{"formula": "Ca3MoO6", "sg": "R3", "xc": "GGA-PBEsol", "elastic constant C33 [GPa]": 137.3, "elastic constant C44 [GPa]": 53.47, "Poisson's ratio (Hill)": 0.297, "longitudinal wave velocity of the polycrystalline aggregate [km s⁻¹]": 6.818, "transverse elastic wave velocity in the polycrystal [km s⁻¹]": 3.660, "Debye characteristic temperature from elastic data [K]": 516.3}
{"formula": "AlYLa2O6", "sg": "R-3", "xc": "r²SCAN", "elastic constant C33 [GPa]": 260.7, "elastic constant C44 [GPa]": 46.77, "Poisson's ratio (Hill)": 0.339, "longitudinal wave velocity of the polycrystalline aggregate [km s⁻¹]": 6.175, "transverse elastic wave velocity in the polycrystal [km s⁻¹]": 3.046, "Debye characteristic temperature from elastic data [K]": 432.5}